First-principles data

According to HSE06 on r2SCAN geometries, an O atom (of a hydroxyl; neighbours In at 2.21 Å (which has 5 O), In at 2.22 Å (4 O); H at 0.987 Å; 0.99 Å from the defect) at interstitial H (charge -1; as a hydroxyl; nearest metals In at 2.5 Å, In at 2.6 Å, In at 2.8 Å, In at 3.0 Å and In at 3.3 Å) in a-In-Ga-O (cation ratio In:Ga = 3:1) (remark: such values missed their lab check; a learned potential made the glass; it may ionize in a larger cell; metals trap two of the electrons, and in HSE06 such forms are almost never as stable as charge +1) has a quadrupole coupling C_Q of ¹⁷O of -4.51 MHz and a field-gradient asymmetry η of 0.73.
At the rev-vdW-DF2 level, TaCl5 adsorbed on bare Ti(0001) (coverage 0.84 per nm², intact) (remark: the same calculation in r2SCAN+rVV10 missed its lab check; the program warned about an electronic state; at best metastable, as a reacted form is lower in r2SCAN+rVV10) shows an adsorption energy (negative if bound) of -6.03 eV.
At the ωB97M-V//r2SCAN+rVV10 level, the ligand transfer O* + BF3 → O-BF2* + F*, which hands F to a top Mg atom (originally bonded to 5 O) on adsorbate-free MgO(100) (1.41 nm² slab cell) (remark: not checked against measurements) shows an adsorption energy before reaction (negative if bound) of -2.25 eV and a reaction energy (from the separated reactants to the product) of 0.00 eV.
According to rev-vdW-DF2, the reaction Si<sub>2</sub>H<sub>6</sub>* → 2 SiH<sub>3</sub>* on Si-terminated TaSi<sub>2</sub>(10-12) precovered with 11.8 Si per nm² (slab cell with a surface area of 1.53 nm²) (remark: not checked against measurements) has a reaction energy (each species adsorbed separately) of -1.29 eV.
At the HSE06 level, a Cu interstitial defect neighboring Ga at the Si position in alpha-quartz SiO<sub>2</sub> (+1 charge state, S = 1/2, symmetry close to C1) shows a net spin on all the Cu atoms of 0.77 electrons, a net spin on all the Ga atoms of 0.00 electrons, a net spin on all the O atoms of 0.23 electrons and a net spin on all the Si atoms of 0.01 electrons.
According to CCSD(T)//ωB97X-D3(BJ), the gas-phase dissociative electron attachment e⁻ + WOCl4(AsH3) → WCl4(AsH3) + O⁻ (remark: not checked against measurements; some of this molecule's thresholds have a large triples correction) has a thermochemical threshold energy at 0 K of 4.50 eV.
At the r2SCAN level, an O atom (bonded to 4 Zn; 2.58 Å from the defect) at interstitial H (charge -1; as H on metal; nearest metals Zn at 1.6 Å, Zn at 1.7 Å, Zn at 2.4 Å, Zn at 2.4 Å and Zn at 3.0 Å) in amorphous Ga-Zn oxide (Ga:Zn = 1:5) (remark: such values missed their lab check; a learned potential made the glass; usually not the lowest form at this charge) shows a quadrupole coupling C_Q of ¹⁷O of 2.74 MHz and a field-gradient asymmetry η of 0.72.
According to r2SCAN, an O atom (bonded to 2 Ga and 1 Zn; 2.76 Å from the defect) at an O vacancy holding one H (charge +1; as H on metal; the missing O was bonded to 2 Ga and 1 Zn; nearest metals Ga at 1.6 Å, Zn at 2.6 Å, Ga at 2.7 Å, Ga at 2.9 Å and Ga at 3.1 Å) in amorphous In-Ga-Zn-O (In:Ga:Zn = 1:2:1) (remark: not checked against measurements; a learned potential made the glass; without the cell's charged background, about 0.2 eV higher per unit of positive charge; with the core hole its sign may differ) has an initial-state O 1s binding-energy shift (relative to its element's mean in the defect-free film) of 0.32 eV and an initial-state O 1s binding-energy shift (relative to the same atom without the defect) of 0.24 eV.